Simulation summary

formula  theory  remark  log10 of the desorption rate constant in s⁻¹ (200 °C)  log10 of the desorption rate constant in s⁻¹ (300 °C)  log10 of the desorption rate constant in s⁻¹ (400 °C)
Al(CH3CH(CH2)CH3)2I adsorbed on Al-terminated θ-CuAl2(001)  detailed balance with unit sticking on rev-vdW-DF2  this method missed its lab check on binding energies  0.7  3.8  5.9
AlH2(N(CH3)2) adsorption on Al-terminated Al3Ti(110)  detailed balance with unit sticking on RPBE//rev-vdW-DF2  the same calculation in rev-vdW-DF2 missed its lab check on binding energies; some starts fell apart, so it may be short-lived  3.6  6.1  7.8
H2 adspecies on the Si termination of tetragonal MoSi2(112)  detailed balance with unit sticking on r²SCAN+rVV10//rev-vdW-DF2  the same calculation in rev-vdW-DF2 missed its lab check on binding energies  11.5  11.5  11.4
Sc(MeCp)3 adsorbed on Al/Sc-terminated Al3Sc(111)  detailed balance with unit sticking on optB88-vdW//rev-vdW-DF2  the same calculation in rev-vdW-DF2 missed its lab check on binding energies  1.5  4.5  6.7
Ni/Si-terminated NiSi(111) with adsorbed CH3NC(CH3)NCH2  detailed balance with unit sticking on optB88-vdW//rev-vdW-DF2  the same calculation in rev-vdW-DF2 missed its lab check on binding energies  -14.0  -8.1  -4.0
Al(CH3)2F on the (321) surface of molybdenum  detailed balance with unit sticking on r²SCAN+rVV10//rev-vdW-DF2  the same calculation in rev-vdW-DF2 missed its lab check on binding energies  -11.1  -6.0  -2.4
CH4 adsorbed on Al-terminated RuAl(100)  detailed balance with unit sticking on rev-vdW-DF2  this method missed its lab check on binding energies  11.4  11.4  11.4
SiH3Cl on (131)-oriented C54 TiSi2 with a mixed Si/Ti terminating layer (crystal axes chosen so that a < b < c)  detailed balance with unit sticking on RPBE//rev-vdW-DF2  the same calculation in rev-vdW-DF2 missed its lab check on binding energies; some starts fell apart, so it may be short-lived  9.3  10.5  11.3